1. Mg4Al11Ge4BN20 in No. 1: DFT-r2SCAN maximum longitudinal piezoelectric constant e33 1.36 C/m², largest d33 over all crystal orientations 5.1 pC/N, maximum longitudinal piezoelectric voltage coefficient 55.6 mV m/N, largest shear piezoelectric strain constant 7.2 pC/N, hydrostatic piezoelectric charge coefficient 0.9 pC/N, maximum thickness-extensional electromechanical coupling k_t² 5.9 %
2. BeAlSiO3N in No. 6: DFT-r2SCAN net spin moment 0.0 Bohr magnetons per atom